Simulation summary

| Formula | Space group | System | Functional | Enthalpy of formation [eV/atom] |
|---|---|---|---|---|
| InC | P-3m1 | - | r²SCAN+rVV10 | 0.03 |
| Rb3Cd4P2F5 | I4/mmm | - | DFT (r2SCAN) | -1.79 |
| orthorhombic magnesium tetraborate | Ama2 | - | r²SCAN+rVV10 | -2.71 |
| LiPaUO6 | P3112 | - | DFT (r2SCAN) | -3.32 |
| ErCoGe | P4/nmm | - | DFT (r2SCAN) | -0.67 |
| CaHfGe2 | P21/m | - | DFT (r2SCAN) | -0.69 |
| cubic Mg3Hf | Pm-3m | no spin | r²SCAN+rVV10 | 0.17 |
| Al2HfTe5 | C2/m | - | r²SCAN+rVV10 | -0.67 |